Simulation summary

Task: estimate the PBEsol on r²SCAN geometries result for Ni diffusion via vacancies in TiAlN2 (I41/amd) (ordered compound, not a random alloy, X_N–V_N pair (X = migrating atom)) (remark: not checked against measurements; activation energies built on it missed their lab check).
Answer: Em (3D) 3.35 eV and maximum saddle-point energy of the dopant-moving jumps, with the lowest dopant–vacancy pair as zero 1.13 eV